Computed values

bare W(110) versus amorphous Si3N4 with 4.3 NH2 and 4.3 NH per nm², initial uptake of (cyclopentadienyl)trimethoxohafnium after the inhibitor bis(dimethylamino)dimethylsilane (100 Pa; a layer with a one-molecule gap in each cell wherever it stays), precursor at 10 Pa by transition-state theory on r2SCAN+rVV10 (no better than guessing on published processes) (remark: this method missed its lab check on sticking probabilities; first steps on ideal surfaces, not a film's selectivity; one patch of a glass that a learned potential made; the slab has a lower form; this approach missed its lab check on selectivity; uptake on W(110) may be too high) -> log10 of the uptake rate on W(110) over that on Si3N4 (150 °C) 3.4, log10 of the uptake rate on W(110) over that on Si3N4 (250 °C) 3.9, log10 of the uptake rate on W(110) over that on Si3N4 (350 °C) 4.6